Task: estimate the ωB97M-V//ωB97X-D3(BJ) result for the gas-phase protolysis Rh(cod)Cp + HCOOH → Rh(HCOO)(cod) + CpH (cod: 1,5-cyclooctadiene) (remark: this method missed its lab check on transition metals' reaction enthalpies).
Answer: enthalpy of reaction at 298 K 67.7 kJ/mol, Gibbs free energy of the products relative to the reactants at 100 °C and 1 bar 66.2 kJ/mol, Gibbs free energy of the products relative to the reactants at 200 °C and 1 bar 65.7 kJ/mol, Gibbs free energy of the products relative to the reactants at 300 °C and 1 bar 65.3 kJ/mol and Gibbs free energy of the products relative to the reactants at 400 °C and 1 bar 64.8 kJ/mol

Task: estimate the ωB97M(2)//PBE0-D3(BJ) result for the gas-phase reaction RuCl4 → RuCl3 + Cl (remark: not checked against measurements; a ground state's spin is unsure).
Answer: reaction enthalpy at 298 K 256.6 kJ/mol

Task: estimate the r2SCAN+rVV10//PBE0-D3(BJ) result for the gas-phase reaction SiI3CH3 → SiI2CH3 + I.
Answer: reaction enthalpy at 298 K 280.6 kJ/mol

Q: What does CCSD(T)//PBE0-D3(BJ) give for the gas-phase reaction Ge(NMe2)4 + HF → GeF(NMe2)3 + HNMe2 (remark: not checked against measurements)?
A: The reaction enthalpy at 298 K is -51.2 kJ/mol.

Q: What does ωB97M(2)//PBE0-D3(BJ) give for the gas-phase reaction PCl3 + NH3 → PCl2(NH2) + HCl (remark: not checked against measurements)?
A: The reaction enthalpy at 298 K is -5.4 kJ/mol.

Q: What does r2SCAN-D4//PBE0-D3(BJ) give for the gas-phase reaction TaCl4(OtBu) → TaCl4(OH) + Me2C=CH2 (remark: not checked against measurements)?
A: The reaction enthalpy at 298 K is 93.7 kJ/mol.

Q: What does PW6B95-D3(BJ)//ωB97X-D3(BJ) give for the gas-phase protolysis Ru(CH3)Cp(CO)2 + HCl → RuCpCl(CO)2 + CH4 (remark: the same calculation in ωB97M-V missed its lab check on transition metals' reaction enthalpies)?
A: The enthalpy of reaction at 298 K is -104.6 kJ/mol.

Task: estimate the ωB97M-V//PBE0-D3(BJ) result for the gas-phase reaction SiH3(NH2) → SiH2 + NH3 (remark: not checked against measurements).
Answer: reaction enthalpy at 298 K 265.4 kJ/mol, reaction free energy at 298 K and 1 bar 225 kJ/mol, reaction free energy at 500 K and 1 bar 198 kJ/mol and reaction free energy at 700 K and 1 bar 171 kJ/mol

Q: What does CCSD(T)//ωB97X-D3(BJ) give for the gas-phase oxidative addition Ru(CH3)Cp(CO) + HCl → RuH(CH3)CpCl(CO) (remark: the same calculation in ωB97M-V missed its lab check on transition metals' reaction enthalpies; a species has a lower, rearranged form)?
A: The enthalpy of reaction at 298 K is -101.5 kJ/mol.

Q: What does ωB97M-V//ωB97X-D3(BJ) (ωB97X-V for some structures) give for the gas-phase oxidative addition MoCp(CO)(NO) + CH3OH → MoH(CH3O)Cp(CO)(NO) (remark: this method missed its lab check on transition metals' reaction enthalpies)?
A: The enthalpy of reaction at 298 K is -84.5 kJ/mol, the Gibbs free energy of the products relative to the reactants at 100 °C and 1 bar is -19.6 kJ/mol, the Gibbs free energy of the products relative to the reactants at 200 °C and 1 bar is -2.0 kJ/mol, the Gibbs free energy of the products relative to the reactants at 300 °C and 1 bar is 15.5 kJ/mol and the Gibbs free energy of the products relative to the reactants at 400 °C and 1 bar is 32.8 kJ/mol.

Task: estimate the ωB97M-V//PBE0-D3(BJ) result for the gas-phase reaction Ir(Me-amd)(C2H4)2 + NH3 → Ir(NH2)(C2H4)2 + HMe-amd (Me-amd: N,N'-dimethylacetamidinato) (remark: not checked against measurements).
Answer: reaction enthalpy at 298 K 140.8 kJ/mol, reaction free energy at 298 K and 1 bar 130 kJ/mol, reaction free energy at 500 K and 1 bar 120 kJ/mol and reaction free energy at 700 K and 1 bar 110 kJ/mol

Task: estimate the PW6B95-D3(BJ)//ωB97X-D3(BJ) result for the gas-phase oxidative addition Ir(MeCp) + HCl → IrH(MeCp)Cl (remark: the same calculation in ωB97M-V missed its lab check on transition metals' reaction enthalpies; strong spin-orbit coupling is left out).
Answer: enthalpy of reaction at 298 K -346.7 kJ/mol

Task: estimate the ωB97M-V//PBE0-D3(BJ) result for the gas-phase reaction Zr(iPr)4 → ZrH(iPr)3 + propene (remark: not checked against measurements).
Answer: reaction enthalpy at 298 K 99.0 kJ/mol, reaction free energy at 298 K and 1 bar 57 kJ/mol, reaction free energy at 500 K and 1 bar 24 kJ/mol and reaction free energy at 700 K and 1 bar -9 kJ/mol

Q: What does PBE0-D3(BJ)//ωB97X-D3(BJ) (ωB97X-V for some structures) give for the gas-phase reaction Ru(C2H5)Cp(CO)2 + Si(OH)4 → Ru(OSi(OH)3)(C2H5)(CO)2 + CpH (second reactant: a molecular model of a silanol, in a model with no Si-H; surface modeled: silica) (remark: not checked against measurements; the new group bends back onto the metal, which a surface may not allow)?
A: The enthalpy of reaction at 298 K is 129.1 kJ/mol.

Q: What does CCSD(T)//ωB97X-D3(BJ) give for the gas-phase reaction WCl5 + Si(OCH3)(OSiH3)3 → W(CH3O)Cl4 + SiCl(OSiH3)3 (second reactant: a molecular model of a methoxy group; surface modeled: silica) (remark: not checked against measurements; strong spin-orbit coupling is left out)?
A: The enthalpy of reaction at 298 K is -28.4 kJ/mol.

Q: What does r2SCAN-D4//ωB97X-D3(BJ) give for the addition reaction MoOCl4 + SiH4 → MoH(SiH3O)Cl4 in the gas phase (remark: not checked against measurements; a species has a lower, rearranged form)?
A: The enthalpy of reaction at 298 K is 11.5 kJ/mol.